According to GGA-PBE, the (1 1 0) facet of chalcopyrite silver indium telluride (7.0 Å slab) has a calculated Eg (direct) of 1.256 eV. Experimentally, bulk AgInTe2 (I-42d) has a smallest direct gap of 1.12 eV (300 K, absorption).

At the HSE level, the (1 0 0) facet of orthorhombic strontium zirconate (space group No. 62) (5.9 Å slab) shows a calculated Eg (direct) of 4.596 eV.